Computed values

PuCu2Si2 (I4/mmm)
functional: r²SCAN
shear modulus: 82.0 GPa
Young's modulus: 200 GPa
Poisson ratio: 0.22
density: 8.96 g/cm³
hydrostatic bulk modulus: 120 GPa
universal anisotropy index: 0.20

orthorhombic Tl$_5$CrBr$_8$ (Cmmm)
functional: r²SCAN+U+rVV10 shifted to the HSE06 gap
refractive index at 589 nm (along a): 2.10
refractive index at 589 nm (along b): 2.10
refractive index at 589 nm (along c): 2.16